Simulation summary

Compound & System & Method & Remark & Result \\
\hline
monoclinic Ga2O3 & As_O center, on the O site with 3 Ga neighbours at a mean 1.91 Å, net spin 1 μB at charge +2 and 0 μB at charge +1, in a metastable form at charge +1 & DD-r2SCAN & one charge is never the lowest (negative U); the host also self-traps holes; such barriers missed their lab check, and real ones can be far lower & height of the crossing point above the initial-state minimum in the configuration coordinate diagram, hole capture at q = +1 0.78 eV; Marcus barrier for hole capture in charge state +1 0.64 eV \\
tin-doped wurtzite Zn0.67Mg0.33O (2.08% of the cation sites) with 2.08% compensating cation vacancies & stress-free, one quasi-random Zn30Mg16SnO48 cell, single domain & hybrid DFT (HSE06) & the same calculation in r2SCAN+rVV10 missed its lab check; uncertain, as one strain is very soft; linear only in small strains; functionals disagree widely & piezoelectric coefficient d33 21.1 pm/V \\
amorphous Si3N4 surface with 4.3 NH2 nm⁻² and 4.3 NH nm⁻² & MoO2Cl2 adsorbed on a full inhibitor layer of pivalic acid (bound by tBuCOOH + NH2* → C5H9O2* + NH3; 3.4 per nm²), less one molecule per cell,, 1.16 nm² cell & r2SCAN+rVV10 & one patch of a glass that a learned potential made; the slab has a lower form & minimum interatomic distance between O of the adsorbed molecule and H of the substrate surface 2.00 angstrom; minimum interatomic distance between Mo of the adsorbed molecule and N of the substrate surface 2.34 angstrom; Δz of the precursor's Mo from the undisturbed layer's top heavy atom, positive above it -2.3 angstrom; q_Bader of the adsorbed molecule -0.19 e \\
loss of one H atom from adsorbed BH2 to the Cu(111) surface, leaving BH* and H* & - & harmonic transition-state theory on RPBE//rev-vdW-DF2 & - & log₁₀ of the forward rate constant kf (s⁻¹) at 200 °C 8.0; log₁₀ of the forward rate constant kf (s⁻¹) at 300 °C 8.9; log₁₀ of the forward rate constant kf (s⁻¹) at 400 °C 9.5; log10 of the reverse rate coefficient in s⁻¹ per surface site at 300 °C, for unit coverages of the reacting species 11.0 \\
cuprite (Cu2O) & F_i center & DFT (r2SCAN) & - & nearest-neighbour F–Cu distance, charge state 0 1.95 angstrom; nearest-neighbour F–Cu distance, charge state -1 2.11 angstrom \\
bare NiSi(010), in the setting Pnma, whose b is the shortest axis & S atom (in CH3S; bonded to C, and to 2 Si of the surface) of reacted MeSH (split into CH3S (on Si) and H (on Si)), coverage 0.89 per nm² & r2SCAN on r2SCAN+rVV10 geometries & the thin slab distorts; the surface is metastable, as it has a lower form; other products may be lower & initial-state Bader charge of S (no core hole) -0.71 e; QTAIM charge of S in the presence of the core hole, including the hole's charge -0.50 e; screening electrons gained by the adsorbate with the core hole (Bader count, which overstates charge transfer) 0.57 \\
Si(111), with one H on each top Si atom, after replacing 7.8 H per nm² by I & 1.15 nm² cell & r2SCAN+rVV10 & - & no. of broken back bonds (whole cell) 0.0 \\
amorphous oxide of In and Zn in the atomic ratio 1:2 & In atom (bonded to 6 O; 3.69 Å from the defect) at an O vacancy holding one H (charge -1; as H on metal; the missing O was bonded to 2 In and 2 Zn; nearest metals Zn at 1.9 Å, Zn at 2.0 Å, In at 2.2 Å, In at 2.4 Å and Zn at 3.3 Å) & LAK on r2SCAN geometries & such values missed their lab check, which had only other elements; a learned potential made the glass; it may ionize in a larger cell; metals trap two of the electrons, and in HSE06 such forms are almost never as stable as charge +1 & ¹¹⁵In NMR quadrupolar coupling parameter C_Q 249 MHz \\
elementary step CNH* → NH* + C* on TiN(100) with mixed N/Ti termination & - & rev-vdW-DF2 & - & transition-state C–N bond length for the bond being broken 2.27 angstrom; ν_imag of the transition state (magnitude, slab frozen) 176 cm-1; net Bader charge of the adsorbate at the transition state -0.62 e; zero-point energy correction to the forward activation energy -0.11 eV \\
gas-phase addition of H2 to MoOCl4 to form MoH(OH)Cl4 & - & r2SCAN-D4//ωB97X-D3(BJ) & not checked against measurements & ΔH‡ (298 K, singlet path, vs. separated reactants) 207.8 kJ mol⁻¹ \\
W_Si defect 5.4 Å beneath the Sc-terminated (010) surface of ScSi & axes c < a < b & BEEF-vdW on rescaled rev-vdW-DF2 geometries & the same calculation in rev-vdW-DF2 missed its lab check on pure metals; run without spin, though it may be magnetic & substitutional formation energy E_form (W supplied by solid tungsten, Si removed to solid silicon) 3.74 eV \\
tetragonal P42/nmc ZrO2 with Fe substituting 12.5% of the cation sites and charge-compensating vacancies on 3.12% of the O sites & stress-free, one quasi-random Zr28Fe4O62 cell & DFT (r2SCAN) & the same calculation in r2SCAN+rVV10 missed its lab check; the tetragonal cell is distorted, and is tetragonal only on average & mean static dielectric constant at fixed strain 29.9; smallest principal value of εr^S (static) 25.0; second-largest principal static permittivity at constant strain 30.8; largest principal low-frequency dielectric constant, clamped (fixed strain) 33.9 \\
the gas-phase dissociative ionization e⁻ + RuI2(CO)4 → RuI(CO)4 + I⁺ + 2 e⁻ & - & B2GP-PLYP-D3(BJ)//ωB97X-D3(BJ) & not checked against measurements; includes a large, rough spin-orbit shift & thermodynamic threshold energy at 0 K 12.52 eV \\
SiI2⁺ + O + 2e⁻ channel in electron ionization of gaseous SiOI2 & - & r2SCAN-D4//ωB97X-D3(BJ) & not checked against measurements & thermodynamic threshold energy at 0 K 14.10 eV \\
reaction Ti(Cp)* → Ti* + (Cp)* on Al-terminated Al3Ti(110) & - & optB88-vdW//rev-vdW-DF2 & the same calculation in rev-vdW-DF2 missed its lab check & forward activation barrier from the adsorbed reactant 2.39 eV \\
elementary step CH2CNCH2* → CH2N* + CH2C* on θ-CuAl2(001) with Al termination & - & r2SCAN+rVV10//rev-vdW-DF2 & not checked against measurements; the surface itself rearranges & reaction energy at infinite separation of the adsorbed species -0.02 eV \\